Calculated properties

When the (11-20) surface of Zr4Sb2AsP (space group P-3m1) (7.7 Å film) is calculated with r²SCAN, the work function is 4.00 eV.
We ran MS-B86bl on the (100) face of FeNiPt<sub>2</sub> (space group I-4m2) (9.3 Å film) and found that its work function is 4.83 eV.
We ran HSEsol on the (100) surface of Ti2RuCoSi2 (space group Pmn21) (3.8 Å film) and found that its work function is 4.08 eV.
When the (010) face of Co<sub>4</sub>NiPd (space group Amm2) (5.1 Å film) is calculated with PBEsol, the work function is 4.65 eV.
We ran HSE06 on the (001) face of OsSbTe (space group P2<sub>1</sub>/c) (9.2 Å film) (remark: doubtful) and found that its work function is 4.81 eV.
When the (101) face of Bi<sub>4</sub>Ni (space group P4/nbm) (9.0 Å film) is calculated with v2-sregTM, the work function is 4.00 eV.
When the (10-11) face of CuGaSn (space group R-3m) (11.0 Å film) is calculated with r2SCAN+rVV10, the work function is 4.45 eV.
When a (100) film of BaCaZn (about 14 Å thick (on the ordered crystal's own axes), with Sr for the outermost Ca) is calculated with PBEsol, the work function is 2.75 eV.